First-principles data

- monoclinic HfO2 (P21/c), polar-phase (111) in-plane lattice, ε∥ = +3%, this phase in its lowest-energy epitaxial orientation: HSE06 on r2SCAN+rVV10 geometries (remark: not checked against measurements) energy referenced to the polar Pca21 film -43.6 meV per formula unit
- La-doped polar orthorhombic Hf0.5Zr0.5O2 (Pca2₁) with La on 6.25% of cation sites and charge-compensating vacancies on 1.56% of O sites, Hf15Zr15La2O63 SQS supercell, one configuration, matched to the polar phase's (111) plane at -3% biaxial strain, own lowest-energy orientation: r2SCAN (remark: not checked against measurements) energy referenced to the polar Pca21 film -1.3 meV per formula unit